Relaxed structures from a DFT study of the recoil ejection of HfF from the surface of initially bare amorphous HfO2, then modified (O replaced by 2 F: 7.5 per nm²)

They can include metastable forms, forms that only their symmetry keeps from distorting, and reference structures, such as a clean host or a free molecule. Many lattices were held, and may come from another functional. Learned potentials proposed many of the starting structures, and made any amorphous part.

A slab (18 F, 6 H, 28 Hf and 50 O atoms), relaxed in r2SCAN with the first 49 atoms held:
102
Lattice="11.0452 0 0 -0.3012 10.8186 0 0 0 26.6" pbc="T T F"
H 3.936 6.808 2
O 4.147 7.473 2.655
H 0.503 1.544 3.021
H 2.618 3.776 3.005
O 1.034 0.885 3.479
O 1.971 3.436 3.627
H 6.892 8.544 3.691
O 1.544 9.102 3.869
O 9.528 8.735 4.066
Hf 3.057 7.979 4.209
H 4.377 10.627 4.22
O 2.018 6.307 4.3
O 4.565 9.685 4.311
O 6.901 8.257 4.61
Hf -0.088 9.996 4.558
O 10.165 4.413 4.75
Hf 2.333 1.742 4.914
O 4.261 1.958 4.916
Hf 1.026 4.792 4.981
H 6.879 6.044 4.958
O 9.872 0.572 5.287
O 6.962 5.309 5.578
O 7.571 2.533 5.751
Hf 8.725 8.243 5.782
O 1.72 0.124 5.932
Hf 5.617 9.168 6.042
O 1.548 3.061 6.13
Hf 8.717 4.309 6.109
O 3.958 7.954 6.117
Hf 5.618 2.347 6.356
O 9.403 6.454 6.39
O 10.53 9.066 6.431
O 5.564 0.263 6.567
Hf 8.797 1.012 6.78
O 7.66 9.826 6.836
O 0.983 5.385 6.872
O 5.046 4.194 6.951
O 6.887 7.56 6.973
O 9.74 2.813 7.216
Hf 6.206 5.764 7.69
O 1.466 8.172 7.661
Hf 0.733 10.249 7.7
Hf -0.152 6.857 7.828
Hf 0.517 3.438 7.92
O 7.726 4.499 7.956
O 4.279 2.079 8.061
O 6.846 1.814 8.203
Hf 3.387 7.977 8.179
O 5.192 9.052 8.168
O 10.022 0.205 8.215
O 4.223 6.124 8.346
O 1.037 1.534 8.402
O 2.828 10.123 8.542
O 10.315 5.002 8.605
Hf 5.219 0.307 8.677
Hf 4.043 3.953 8.788
O 9.433 8.114 8.765
Hf 7.345 8.674 8.797
F 2.064 4.415 8.896
O 6.84 6.819 9.449
Hf 7.468 3.201 9.57
O 6.669 10.444 9.559
O 5.725 4.155 9.707
O 0.486 9.919 9.703
Hf 10.691 1.066 9.943
O 0.474 6.821 9.864
O 8.79 1.712 10.232
O 3.035 8.098 10.231
O 0.154 3.129 10.277
O 4.268 0.422 10.494
F 3.172 2.94 10.502
Hf 10.341 5.099 10.577
Hf 2.339 9.982 10.633
O 8.394 4.656 10.722
Hf 10.154 8.562 10.692
O 7.983 8.702 10.851
F 3.476 5.386 10.95
F 1.448 1.021 11.144
F 6.421 1.802 11.09
Hf 7.981 0.06 11.318
O 9.677 10.481 11.27
Hf 7.522 6.587 11.444
Hf 1.9 6.886 11.405
O 9.572 6.774 11.498
O 0.941 5.083 11.801
F 5.399 6.833 11.78
O 0.966 8.557 11.801
Hf 1.627 3.14 11.911
F 5.855 10.323 12.175
Hf 4.82 1.08 12.411
F 6.654 4.997 12.547
F 3.159 10.221 12.522
F 5.003 3.187 12.568
F 2.953 1.814 12.846
Hf 4.644 5.226 12.806
F 8.101 0.981 12.988
F 0.229 2.552 13.029
F 3.139 6.752 13.015
F 2.85 4.225 13.192
F 7.55 7.4 13.174
F 5.198 0.858 14.236
F 4.916 5.492 14.625
